Calculated properties

BaLu₂O₄ (Pnma) by GW (G0W0 from r2SCAN) -> calculated smallest direct gap 5.42 eV, quasiparticle weight at the valence band maximum 0.77, quasiparticle weight at the conduction band minimum 0.84, calculated band gap including spin-orbit coupling 5.27 eV, calculated direct band gap with SOC 5.27 eV
Rb₄GeO₄ (P2₁/c) by r²SCAN -> conduction-band effective mass at 6° from the a axis 0.43 m_0, electron effective mass perpendicular to that direction 0.40 m_0
BaSrCaFeO₆ (F4̄3m) by r2SCAN+U -> bulk modulus B0 120 GPa
BaSrZnO₃ (Cmcm) by r²SCAN -> me* 0.43 m_0
Rb5GaCl6 (C2/m) by r2SCAN+rVV10 -> occupation n_4p per Rb atom 6.0, centroid of the occupied Rb 4p PDOS (E_VBM = 0) -9.28 eV, occupation n_4s per Ga atom 1.9, centroid of the occupied Ga 4s PDOS (E_VBM = 0) -2.43 eV, occupation n_4p per Ga atom 0.8, occupation n_3p per Cl atom 5.7
Ru₅Ir (P6̄2m) by r²SCAN -> D(EF) 0.72 per eV per atom
Ca₃B₂N₄ (Cmce) by r²SCAN -> m*h,b 1.3 m_0, hole mass along the a-axis 1.3 m_0, mh* along c 1.4 m_0
Eu₂CmTaO₆ (P2₁/c) by r²SCAN -> cohesive energy Ec 6.64 eV/atom, density 9.53 g/cm3, net magnetisation 7 μB per formula unit, SOC-corrected formation energy -3.063 eV/atom
RbGe₃P₃ (Pmc2₁) by r2SCAN+rVV10 shifted to the HSE06 gap -> calculated E_onset − Eg 0.51 eV, energy at which direct absorption first reaches 10 per micrometre 2.84 eV, α_direct at λ = 589 nm 0.00 per μm, ideal solar cell efficiency η (thickness L = 0.5 μm, direct absorption) 12.6 %
Ca(HSeO₃)₂·H₂O (P1̄) by r²SCAN -> modulus of rigidity 19.3 GPa, Young modulus 48.5 GPa, ν 0.25, density 3.18 g/cm3, hydrostatic bulk modulus 32.1 GPa, universal elastic anisotropy index 0.96
Rb₃AsSe₄ (Pnma) by r2SCAN+rVV10 -> centroid of the occupied Se 4p PDOS (E_VBM = 0) -1.29 eV
Na₃I₂Br (Immm) by r2SCAN+rVV10 -> occupation n_5p per I atom 5.7, centroid of the occupied I 5p PDOS (E_VBM = 0) -0.99 eV, occupation n_4p per Br atom 5.7, centroid of the occupied Br 4p PDOS (E_VBM = 0) -1.61 eV
SrNiC (P4/nmm) by r2SCAN+rVV10 -> absorption cross section per particle volume (C_abs/V) for a small sphere immersed in water, 400 to 700 nm 34 μm²/μm³, absorption cross section per particle volume (C_abs/V) for a small sphere immersed in water, 700 to 1350 nm 6.9 μm²/μm³
Hf₅Fe₄Rh (P4/mmm) by r²SCAN -> modulus of the Fe atomic spin moment with SO coupling 1.22 μ_B
Ca2Ni3PdSn4 (P-4m2) by r²SCAN -> width of the energy range where the principal components of Re ε differ in sign 0.00 eV, average interband ε₂ between 800 and 2500 nm 38
moschelite (HgI) by r2SCAN+rVV10 -> ∂Eg/∂p -300 meV/GPa, calculated band-gap deformation potential dE_g/d ln V 5.11 eV, calculated change in the smallest direct energy gap per unit volumetric strain 2.02 eV, hydrostatic bulk modulus 17.0 GPa; vs experimental value: bulk modulus 19.79 GPa (tetragonal, 298 K, adiabatic, Hill average from single-crystal constants, ultrasonic pulse)